Calculated properties

| compound | case | theory | remark | result |
|---|---|---|---|---|
| protolytic elimination of HF from TaClF4 + HCl to form TaCl2F3 in the gas phase | - | transition-state theory with Eckart tunneling on r2SCAN-D4//ωB97X-D3(BJ) | the same calculation in ωB97M-V missed its lab check on rates | log10 of the rate constant in cm³ molecule⁻¹ s⁻¹ (100 °C, high-pressure limit) -15.2; log10 of the rate constant in cm³ molecule⁻¹ s⁻¹ (200 °C, high-pressure limit) -14.8; log10 of the rate constant in cm³ molecule⁻¹ s⁻¹ (300 °C, high-pressure limit) -14.5; log10 of the rate constant in cm³ molecule⁻¹ s⁻¹ (400 °C, high-pressure limit) -14.3 |
| N_O near the a-HfO2/a-InGaZn4O7 interface | at a depth of 2.8 Å in amorphous HfO2 from interface 2, with 3 Hf and 1 Zn nearest neighbors | HSE06 hybrid DFT | one site in one model; this method missed its lab check | isotropic N-14 hyperfine coupling of the atom with the most spin (charge state +4) 40.9 MHz |
| AlAs | Ca_{i} diffusion, path: the lowest for long-range travel, charge +2 | r2SCAN meta-GGA | not checked against measurements | migration barrier at a hydrostatic volume change of -1.5% 1.551 eV; migration barrier at a hydrostatic volume change of +1.5% 1.451 eV; migration barrier at -2% biaxial strain in the (001) plane in the most favourable orientation 1.558 eV; migration barrier at +2% biaxial strain in the (001) plane in the most favourable orientation 1.419 eV; migration barrier at -1% strain under uniaxial stress along [110] in the most favourable orientation 1.469 eV; migration barrier at +1% strain under uniaxial stress along [110] in the most favourable orientation 1.436 eV |
| ZnO | nitrogen–gallium defect pair (N_{O}–Ga_{Zn}), charge +1, spin 1/2, about Cs symmetry, nucleus: Zn with 3 O at 1.96 to 1.99 Å and 1 N at 2.00 Å, 2.0 Å from the atom with the most spin, mean of 2 alike | PBEsol on HSE06 geometries | the isotropic part lacks core polarization | isotropic ⁶⁷Zn hyperfine coupling a -11.3 MHz; axial ⁶⁷Zn hyperfine coupling b (A∥ = a + 2b) 2.66 MHz |